compound	space group	theory	remark	excess enthalpy over a mechanical mixture of P-4m2 CuNb2Sb3 and P-4m2 CuTa2Sb3 [meV atom⁻¹]
Cu2Nb3Sb6Ta	Fmm2, orthorhombic	optB86b-vdW	doubtful: it includes the strain energy of another functional's geometry	-0.902